Computed values

orthorhombic V2NiRh (Cmcm), uniaxial strain ε = +3% along [100] by MACE-MPA-0 (machine-learned potential) → strain energy per atom 1.354 meV/atom, uniaxial stress (tension positive) 1.145 GPa
hexagonal Fe5Si (P-62m), biaxial ε_∥ = +1%, (0001) plane by DFT (r2SCAN) (remark: doubtful) → strain energy per atom 1.885 meV/atom, mean biaxial stress (tension positive) 2.531 GPa